| compound | symmetry | theory | result |
|---|---|---|---|
| Cd$_{4}$Zn$_{3}$S$_{6}$Se | R3m, No. 160 | r2SCAN0 | volume 23.1 Å³/atom |
| LaY$_{4}$Ag | P4/mmm, No. 123 | PBEsol | resistivity at 300 K 82.3 μΩ cm |